Simulation summary

r2SCAN run on IrCo3Ni4 (C2/m), neutral Ni vacancy (next to 5 Co, 1 Ir and 6 Ni), 32-atom cell finished: density of states within about 0.4 eV of the Fermi energy = 1.004 states/eV per atom, DOS spin polarization near EF = -61.27 %, cell spin magnetic moment = 36.02 μ_B, largest atomic spin magnetic moment = 2.058 μ_B